Computed values

EAM (force field) run on AuPd₄ [R3̄m] finished: average volume per atom = 15.2 Å³ per atom
SevenNet-l3i5 (machine-learned potential) run on double perovskite Sr2AlTaO6 [Fm-3m], -2% uniaxial strain along [110] finished: strain energy per atom = 4.032 meV/atom, applied uniaxial stress (σ > 0 for tension) = -5.349 GPa